First-principles data

scalar-relativistic MP2 predicts that a free pair of neutral titanium and rhenium atoms (lowest state found, impact parameter b = 0, vs. Ecm) (remark: not checked against measurements; lacks spin-orbit coupling, which matters here; far from CCSD(T), as second order isn't enough) has a turning-point distance for a collision energy of 1 eV of 1.469 Å, a turning-point distance for a collision energy of 3 eV of 1.440 Å, a turning-point distance for a collision energy of 10 eV of 1.366 Å and a turning-point distance for a collision energy of 30 eV of 1.236 Å.